Simulation summary

DFT (r2SCAN) predicts that the v_Zr^× defect in trigonal Zr8Rh4B19 (P-3m1) has a net moment change per monovacancy (ΔM_vac) of 0.00 μB.
r2SCAN, against HSE06's band edges gives B on Si's site in BaSnSi5N8 (Cm) a defect donor level below the conduction band edge of 3.92 eV, an acceptor charge transition level referenced to the VBM of 1.48 eV and a depth of the deepest CTL from the closest band edge of 1.48 eV.